| Compound | Symmetry | Method | Result |
|---|---|---|---|
| La3RhIn2Al3 | P-62m | r²SCAN | CIELAB lightness 77; redness (a*) -1; color parameter b* 1; chroma in the CIE L*a*b* colour space 2 |
| Ti$_2$Cu$_2$Al | P4$_2$/mnm, No. 136 | r²SCAN | magnetization 0.15 T; spin polarization at the Fermi level -21 % |
| Sr$_2$TiIrO$_6$ | C2/m, No. 12 | r²SCAN | mean Bader basin volume V$_{Bader}$ of Sr 15.5 Å³; mean Bader basin volume V$_{Bader}$ of Ti 6.7 Å³; mean Bader basin volume V$_{Bader}$ of Ir 11.5 Å³; mean Bader basin volume V$_{Bader}$ of O 11.9 Å³ |
| CaWSbO$_6$ | C2/c, No. 15 | r2SCAN+U | W 5d PDOS per atom integrated over occupied states 3.2; W 5d-band center vs. VBM (occupied states) -5.04 eV; Sb 5s PDOS per atom integrated over occupied states 0.7; Sb 5s-band center vs. VBM (occupied states) -9.27 eV; Sb 5p PDOS per atom integrated over occupied states 1.0; Sb 5p-band center vs. VBM (occupied states) -6.39 eV |
| AgPdSbSe$_3$ | P2$_1$2$_1$2$_1$, No. 19 | r2SCAN+rVV10 | volume 24 A^3/atom |
| La$_2$Fe$_3$Co | R$\bar{3}$m, No. 166 | r²SCAN | magnetization 0.79 T; spin polarization at the Fermi level -56 % |
| MgTi$_2$CoIr$_2$Al$_2$ | P$\bar{4}$m2, No. 115 | r²SCAN | stiffness matrix element C$_{11}$ 328 GPa; stiffness matrix element C$_{12}$ 76.3 GPa; stiffness matrix element C$_{13}$ 138 GPa; stiffness matrix element C$_{33}$ 236 GPa; stiffness matrix element C$_{44}$ 134 GPa; stiffness matrix element C$_{66}$ 54.8 GPa |
| CaMg$_4$V$_3$O$_{12}$ | Cc, No. 9 | r2SCAN+U | calcium electric field gradient (V$_{zz}$) 1.78 ×10²¹ V/m²; asymmetry parameter η of the Ca EFG tensor 0.46; magnitude of the Ca quadrupole coupling constant 1.75 MHz; Ca NQR frequency ν$_{NQR}$ (highest line) 0.368 MHz |
| FrAgO | I4/mmm | r2SCAN+rVV10 | E$_{hull}$ 0.0 meV per atom; mass density 7.03 g/cm^3; ΔH$_f$ (incl. SOC) -0.842 eV per atom |
| CuSn$_4$ | P4/mmm, No. 123 | r²SCAN | volume 25 A^3/atom |
| ordered Zr$_{0.5}$Ti$_{0.5}$Se$_2$ | P2/m, No. 10 | r2SCAN+rVV10 | absorptive part of the interband relative permittivity at 3 eV 4.8; absorptive part of the interband relative permittivity at 5 eV 9.6 |
| cubic rubidium trifluorozincate | - | r²SCAN | mean atoms-in-molecules (AIM) charge on Rb 0.90 e; mean atoms-in-molecules (AIM) charge on Zn 1.51 e; mean atoms-in-molecules (AIM) charge on F -0.81 e |